We ran BEEF-vdW on rhombohedral CdLi2MgN2 (space group R3m) and found that its bulk elastic modulus is 89 GPa. When cubic SnTi6Zn (space group Pm-3) is calculated with PET-OMAD-S (machine-learned potential), the bulk elastic modulus is 110 GPa.